First-principles data

[RPBE on rescaled r2SCAN geometries] ruthenium monoaluminide in #221, substrate-free layer, 1.05 nm thick, parallel to the (110) plane, 5 atomic layers, 300 K, current along [001] (remark: not checked against measurements; functionals differ widely on its moments): Sharvin conductance per unit width with EF shifted by -0.2 eV = 16.8 G₀/nm, Sharvin conductance per unit width with EF shifted by -0.1 eV = 16.4 G₀/nm, Sharvin conductance per unit width with EF shifted by +0.1 eV = 14.7 G₀/nm, Sharvin conductance per unit width with EF shifted by +0.2 eV = 12.7 G₀/nm
[DD-r2SCAN] monoclinic hafnium(IV) oxide, interstitial rhodium, net spin 1 μB at charge +2 and 0 μB at charge +1 (remark: the host also self-traps holes; such values missed their lab check): 0 K emission peak width (FWHM) for capture of a VBM hole by the +1 charge state = 0.48 eV
[HSE06 on r2SCAN geometries] crystalline InP (F-43m) containing 6.25 Te_P impurities per hundred P sites (1.2×10²¹ cm⁻³), periodic array of neutral dopants, at the undoped r2SCAN+rVV10 lattice, no spin-orbit coupling (remark: this method missed its lab check; the sampled k-points may miss some valleys): height of the Fermi level above the valence band top = 2.461 eV, energy upshift ΔE of the fundamental absorption edge = 1.204 eV, electron optical mass = 0.289 mₑ, unscreened free-carrier plasma energy = 2.42 eV
[LAK on r2SCAN geometries] underdense amorphous InGaZnO4 of density 5.53 g/cm³, O atom (neighbours Ga at 1.84 Å (which has 3 O), Zn at 1.94 Å (4 O), Zn at 1.95 Å (4 O), Zn at 2.36 Å (5 O); 3.33 Å from the defect) at an O vacancy (charge 0; the missing O was bonded to 2 Ga and 3 Zn; nearest metals Zn at 1.7 Å, Ga at 1.7 Å, Ga at 2.3 Å, Zn at 2.4 Å and Zn at 2.5 Å) (remark: such values missed their lab check; a learned potential made the glass): ¹⁷O quadrupolar coupling constant C_Q = 3.13 MHz, quadrupolar asymmetry parameter ηQ = 0.69